Computed values

DFT (PBEsol) gives Pb2FeBiO6 in Fm-3m (at 5 GPa) (remark: not the ground state; doubtful: the k-mesh, or the interpolation on it, may be too coarse) a magnetization M of 0.29 Bohr magnetons per atom.
DFT (r2SCAN) predicts that FeMnSb in P4/nmm has a magnetization M of 0.00 Bohr magnetons per atom.
DFT (PBE) gives NiO (nickel oxide) in R$\bar{3}$m (+3.6% shear strain between [11-20] and [1-100]) a magnetization M of 0.00 Bohr magnetons per atom.
DFT (r2SCAN) predicts that RhCo in P-6m2 (+1.5% biaxial strain in the (11-20) plane) has a magnetization M of 1.38 Bohr magnetons per atom.
LAK predicts that Co2AgSn in Fm-3m (remark: not the ground state; doubtful: the cell isn't fully relaxed) has a magnetization M of 0.89 Bohr magnetons per atom.
DFT (PBEsol) predicts that Ru$_2$SrBaO$_6$ in Fm$\bar{3}$m has a magnetization M of 0.30 Bohr magnetons per atom.
DFT (PBEsol) gives hcp nickel (spins alternating (0001) planes) a magnetization M of 0.00 Bohr magnetons per atom. In the lab, Ni (Fm-3m) shows a saturation moment per atom of 0.6 μB (bulk value).
DFT (PBEsol) predicts that LaMnO3 in Pnma has a magnetization M of 0.77 Bohr magnetons per atom.
DFT (PBEsol) gives Ni$_3$Co$_5$Fe$_8$ in P2/m (+1.6% biaxial strain in the (001) plane) a magnetization M of 2.05 Bohr magnetons per atom.
PBE+D3(BJ) predicts that VWSSe$_3$ in P3m1 (on the lattice of WMoSSe3) has a magnetization M of 0.15 Bohr magnetons per atom.
LAK gives In$_8$CdFe in C222 (+5.4% shear strain between [010] and [100]) a magnetization M of 0.21 Bohr magnetons per atom.
DFT (PBEsol) predicts that FePt$_3$ in Cmmm (+4.5% biaxial strain in the (001) plane, other dimensions held) has a magnetization M of 1.03 Bohr magnetons per atom. In the lab, unstrained FePt3 (disordered, Fm-3m) shows a saturation moment per atom of 1 μB (disordered by plastic deformation, 24.9 at.% Fe).